DFT results

Q: What does HSE06-D3(BJ) on r2SCAN+rVV10 geometries give for a bilayer of H-WSTe (Te-W-S from the bottom) on MoSe2 midway between AbA BaB and AbA CbC stacking (sites lettered from the bottom, anions in capitals, strained to a common lattice) (remark: not checked against measurements; sensitive to the layer spacing, which this method didn't relax)?
A: The energy relative to AbA BaB stacking is 57.72 meV per unit cell.